{"compound": "tetragonal ordered IrCoSi0.5Ge0.5", "space_group": "P4mm, #99", "system": "1/1 superlattice", "method": "PBEsol", "volume [Å^3/atom]": 12.6}
{"compound": "trigonal Fe2In", "space_group": "P-3m1, #164", "method": "TASK", "net spin moment [μB/atom]": 1.77}
{"compound": "tetragonal TaSi2", "space_group": "I4/mmm, #139", "method": "LAK", "remark": "doubtful: it includes the strain energy of another functional's geometry", "formation energy per atom [eV per atom]": -0.28, "experimental value": "TaSi2 (P6222): formation enthalpy -28.466 kcal/mol (298 K)"}
{"compound": "monoclinic Co2Ni2In2BiSb", "space_group": "Pm, #6", "system": "1/1 superlattice", "method": "r2SCAN", "electronic density of states near the Fermi level (within about 0.4 eV) [states/eV per atom]": 0.676}
{"compound": "tetragonal NiZnGa", "space_group": "P4_2/mmc, #131", "method": "SCAN+rVV10", "volume [Å^3/atom]": 14.4}
{"compound": "monoclinic BiSbTe2Se2", "space_group": "Cm, #8", "system": "1/1 superlattice", "method": "MVS", "calculated energy band gap [eV]": 0.85}
{"compound": "CrCoCuIn", "space_group": "P4/mmm", "system": "2 + 2 superlattice", "method": "PET-OMat-S (machine-learned potential)", "Hill-averaged shear modulus G_H [GPa]": 45.51, "aggregate Young's modulus Y (VRH) [GPa]": 120.1, "VRH Poisson's ratio": 0.319, "isotropic aggregate V_P [km s⁻¹]": 4.479, "transverse sound velocity v_t of the polycrystalline aggregate [km s⁻¹]": 2.309, "θ_D from the mean sound velocity [K]": 318.8}
{"compound": "Ta2Nb2C3", "space_group": "R-3m", "system": "2 + 2 superlattice", "method": "r2SCAN+SOC", "calculated energy band gap [eV]": 0.00}